DFT results

| Compound | Space group | Method | Remark | Maximum zone-center phonon frequency (no LO-TO splitting) [cm⁻¹] |
|---|---|---|---|---|
| NbPt4Pd2 | C2/m, #12 | PBEsol | without LO-TO splitting | 200 |
| CaCu2GeSe4 | I-42m, #121 | PET-MAD-S 1.6 (machine-learned potential) | without LO-TO splitting | 265 |
| CaZn2GaAl | Imm2, #44 | PBEsol | without LO-TO splitting | 259 |
| Nb6Mo5Cu | Immm | PBEsol | without LO-TO splitting | 249 |